DFT results

When a neutral calcium-on-indium antisite (10-fold site) in CaCu4In8 (space group C2/m) (supercell size: 26 atoms, reference: pure elements) is calculated with SevenNet-l3i5 (machine-learned potential), the formation energy is -0.81 eV.
When an antimony dopant on a selenium site (site 2 of 10) in a sheet of Hf3ZrTiSe10 (site fraction 1/20) is calculated with HSE06 (remark: doubtful: a missing or small moment may come from starting with too little spin, or none), the calculated widest gap near the Fermi level is 0.294 eV and the calculated gap between filled and empty levels is 0.000 eV.
We ran r²SCAN on FeCu8 (space group I4/mmm) (remark: not the ground state) and found that its magnetic moment is 0.34 μB/atom.
When MoMn2Al(110) (space group Fm-3m) (4.1 Å thick) is calculated with PBEsol+SOC (remark: doubtful), the work function is 4.51 eV.
When zinc-blende InSb (space group F-43m) is calculated with PBEsol, the lattice constant a is 6.520 Å. As measured, it has a = 6.48 Å (300 K).
We ran HSE06 on the (101) surface of Mg4AgGa5 (space group P4/mmm) (8.9 Å film) and found that its density of states within about 0.2 eV of the Fermi level is 0.329 states/eV per atom.
We ran optPBE-vdW on a titanium dopant on a gallium site (site 2 of 2) in Ag2CdZn3Ga2S8 (space group P1) (site fraction 1/4) and found that its net spin moment of the cell is 0.999 μB and its largest spin moment on one atom is 0.793 μB.
When Rh5NiIn6 (space group P2/m) is calculated with TM, the density of states within about 0.4 eV of the Fermi level is 0.433 states/eV per atom.